{"compound": "CuGeSiTi(100) surface", "space_group": "#129", "system": "slab thickness = 5.4 Å", "method": "r²SCAN", "average nearest-neighbor distance [Å]": 2.480, "film thickness measured between the outermost atomic centers [Å]": 3.651, "min. internuclear distance [Å]": 2.399}
{"compound": "Hf₂Se₃(010) surface", "space_group": "#15", "system": "slab thickness = 22.3 Å", "method": "r²SCAN", "average nearest-neighbor distance [Å]": 2.609, "film thickness measured between the outermost atomic centers [Å]": 20.99, "min. internuclear distance [Å]": 2.469}
{"compound": "Au₂MoNi(110) surface", "space_group": "#99", "system": "slab thickness = 7.8 Å", "method": "r²SCAN", "average nearest-neighbor distance [Å]": 2.567, "film thickness measured between the outermost atomic centers [Å]": 6.250, "min. internuclear distance [Å]": 2.413}
{"compound": "CSb₂Ta₂", "space_group": "#166", "system": "2D sheet, 2 layers thick", "method": "r2SCAN+D3(BJ)", "average nearest-neighbor distance [Å]": 2.500, "distance between the outermost atomic planes [Å]": 17.64, "mean spacing of neighbouring layers [Å]": 10.72}
{"compound": "As₂CaCo₄", "system": "(100)-oriented film, thickness t ≈ 14 Å (ordered-cell indices), Sb substitution at the outermost As sites", "method": "GGA-PBEsol", "average nearest-neighbor distance [Å]": 2.407, "distance between the outermost atomic planes [Å]": 14.83, "nearest-neighbour separation between a substitutional atom and the host film [Å]": 2.455}
{"compound": "GaRu₄Sc₅(110) surface", "space_group": "#123", "system": "slab thickness = 9.1 Å", "method": "r²SCAN", "average nearest-neighbor distance [Å]": 2.696, "film thickness measured between the outermost atomic centers [Å]": 7.069, "min. internuclear distance [Å]": 2.612}
{"compound": "CoCu₂O₂S₂Sr₂(100) surface", "space_group": "#139", "system": "slab thickness = 5.7 Å", "method": "GGA-PBEsol", "average nearest-neighbor distance [Å]": 2.192, "film thickness measured between the outermost atomic centers [Å]": 4.339, "min. internuclear distance [Å]": 1.857}
{"compound": "Co₃Ga₂(110) surface", "space_group": "#123", "system": "slab thickness = 4.0 Å", "method": "GGA-PBEsol", "average nearest-neighbor distance [Å]": 2.408, "film thickness measured between the outermost atomic centers [Å]": 2.666, "min. internuclear distance [Å]": 2.299}